Calculated properties

r²SCAN ΔSCF on r²SCAN+rVV10 geometries run on Mo(110), with half a layer of O in threefold hollows (2×1), surface Mo atom (bonded to O and 10 Mo, and to Cl of the adsorbate; 1.1 Å below the adsorbate-free surface's top heavy atom; one of 2 alike) beside intact adsorbed TaCl5, coverage 0.89 per nm² (remark: its lab check passed, but had no case like this; at best metastable, as a reacted form is lower) finished: Mo 3d5/2 BE (vs. EF, one-point calibration to experiment) = 228.13 eV, ΔBE(Mo 3d5/2) vs. the substrate peak = 0.24 eV, initial-state part of BE(Mo 3d5/2) − BE(substrate Mo 3d5/2) = 0.39 eV, Mo 3d5/2 final-state shift vs. the substrate line = -0.15 eV